Simulation summary

Calculations on a neutral N vacancy in ScAlN2 (space group R-3m) (28-atom cell) with GGA-PBE yield a mean outward shift of the defect site's first shell of neighbours of 0.066 Å and a largest shift of a host atom of 0.087 Å.